DFT results

BaEu3H4Cl4 [I4mm, No. 107] by PBEsol+SOC -> computed band gap 0.0 eV
Ta2Al, (101) film, about 10 Å thick, with Ga for the outermost Al by HSE06 -> computed band gap 0.0 eV
(010)-oriented BaInTaO5 surface [C2/c, No. 15], 9.7 Å thin film by r2SCAN -> ionization potential 5.4 eV
Cd3ZnS4 [Amm2], neutral Zn-on-Cd antisite (site 1 of 2), 32-atom cell, from the pure elements by PET-MAD-S 1.6 (machine-learned potential) -> formation energy -0.3 eV
RbNbI5Cl [P1] by HSE06 (remark: doubtful) -> hole mass (harmonic mean over directions) 0.665 m_e
AlGe9Si2 [P1, No. 1], dopants on nearby sites by r2SCAN -> lattice constant a 7.927 Å, lattice constant b 8.007 Å, lattice constant c 10.63 Å, shortest distance between the two Al atoms 2.608 Å
Cs3CdCl5 [I4/mcm, No. 140], Li atom occupying a Cd lattice site, 1 out of 4 by HLE16 -> net spin moment of the cell 1 μB, largest spin moment on one atom 0.116 μB
GaAlAsSb [R3m, No. 160], Mg atom occupying a Ga lattice site (next to 4 As), 1 out of 8 by HSE06 -> computed widest gap near the Fermi level 0.811 eV, computed gap between filled and empty levels 0.000 eV